{"compound": "a Ge vacancy near the interface of SiO2 on relaxed Si0.25Ge0.75(001)", "system": "9.0 Å into the Si0.25Ge0.75 from interface 2, at a site bonded to 3 Ge + 1 Si", "method": "HISS", "remark": "one site in one model; one charge is only metastable; not converged with the cell's size; the same calculation in HSE06 missed its lab check", "transition level above valence band of Si0.25Ge0.75 (-3/-4) [eV]": 1.52}